Ti₃Ga in No. 223
functional: SevenNet-0 (machine-learned potential)
formation enthalpy: -0.37 eV per atom

CdIn2GeSbAs3 in Cm
functional: r2SCAN+D3(BJ)
remark: doubtful: it includes the strain energy of another functional's geometry
formation enthalpy: -0.19 eV per atom

InGa₄N₃As₂ in No. 160
functional: PBEsol
formation enthalpy: -0.10 eV per atom

Nb2Mo4IrGa in Pm
functional: LDA
remark: doubtful: it includes the strain energy of another functional's geometry
formation enthalpy: -0.20 eV per atom

Ti₃Fe₃Ir₃InGa₂ in No. 44
functional: MACE-MPA-0 (machine-learned potential)
formation enthalpy: -0.48 eV per atom

Sr4Mg4Si3Ge in Pm
functional: LDA
formation enthalpy: -0.49 eV per atom

CrB4 in Pnnm
functional: revTPSS
remark: doubtful: it includes the strain energy of another functional's geometry
formation enthalpy: -0.33 eV per atom

BeCd₄Te₅ in No. 82
functional: LDA
remark: doubtful: it includes the strain energy of another functional's geometry
formation enthalpy: -0.33 eV per atom

YGaAl₂N₄ in No. 8
functional: LDA
remark: doubtful: it includes the strain energy of another functional's geometry
formation enthalpy: -1.36 eV per atom

SrMg₃Cd₂ in No. 191
functional: r2SCAN
formation enthalpy: -0.20 eV per atom

ordered Sr₀.₇₅Ba₀.₂₅S in No. 65
functional: LDA
formation enthalpy: -2.44 eV per atom

SrAg₂GaSi in No. 107
functional: r2SCAN-L
formation enthalpy: -0.28 eV per atom

Li2Ga2SeTe3 in C2
functional: SevenNet-l3i5 (machine-learned potential)
formation enthalpy: -0.71 eV per atom

Y₂ScIn₂ in No. 71
functional: LAK
remark: doubtful: it includes the strain energy of another functional's geometry
formation enthalpy: -0.43 eV per atom

BaY in No. 194
functional: MS-B86bl
formation enthalpy: 0.32 eV per atom

Ba₂SrInC in No. 123
functional: MS-PBEl
formation enthalpy: 0.21 eV per atom

MgPt₂Si₂ in No. 12
functional: rev-vdW-DF2
formation enthalpy: -0.61 eV per atom

SrCa₄CdSe₆ in No. 12
functional: SCAN
remark: doubtful: it includes the strain energy of another functional's geometry
formation enthalpy: -1.99 eV per atom

Zr₃TaV₄Ge₄ in No. 107
functional: SOGGA
formation enthalpy: -0.70 eV per atom

Al₄NAs₂Sb in No. 82
functional: r2SCAN
formation enthalpy: -0.56 eV per atom

BaLa₂Ni in No. 160
functional: rev-vdW-DF2
remark: doubtful: it includes the strain energy of another functional's geometry
formation enthalpy: -0.10 eV per atom

NaCN in Cc
functional: PBEsol
formation enthalpy: -0.14 eV per atom
lab value: NaCN (III): formation enthalpy -90.7 kJ/mol (298.15 K, solution calorimetry)

NiAl₂ in No. 71
functional: r2SCAN
formation enthalpy: -0.41 eV per atom

In₂BNP₂ in No. 8
functional: vdW-DF2
formation enthalpy: -0.02 eV per atom

Mo₂IrRh in No. 65
functional: SCAN
formation enthalpy: -0.31 eV per atom

Sc3PdNi2 in P4/mmm
functional: MACE-MPA-0 (machine-learned potential)
formation enthalpy: -0.64 eV per atom

Rb₄HIBr₂ in No. 10
functional: MACE-MPA-0 (machine-learned potential)
formation enthalpy: -1.37 eV per atom

NaLi5O6 in Cm
functional: RPA@r2SCAN
formation enthalpy: -1.51 eV per atom

Pb₃Si₄Ge in No. 6
functional: r2SCAN+rVV10
remark: doubtful: it includes the strain energy of another functional's geometry
formation enthalpy: 0.32 eV per atom

TiVN in No. 129
functional: HSE06
formation enthalpy: -1.33 eV per atom

IrRh₃ in No. 139
functional: optPBE-vdW
formation enthalpy: -0.02 eV per atom

CdMg₄S₄Se in No. 160
functional: PET-MAD-S 1.6 (machine-learned potential)
formation enthalpy: -1.47 eV per atom